DFT results

- MgVO$_{3}$ [Cmcm, #63], S replacing O (2-fold site), 1 of 24 replaced: LDA (remark: doubtful: it includes the strain energy of another functional's geometry) substitution energy 3.53 eV
- Pt3Ni5 [P4/mmm], (110) surface, 5.6 Å film: PBEsol calculated band gap 0.00 eV
- Ti$_{6}$CN$_{3}$ [P2$_{1}$/m, #11], (100) surface plane, 8.0 Å thick: LDA density of states within about 0.2 eV of the Fermi level 0.517 states/eV per atom
- Mg$_{5}$VRh$_{6}$ [Cmmm, #65], (010) surface plane, 6.5 Å thick: rev-vdW-DF2 work function 4.33 eV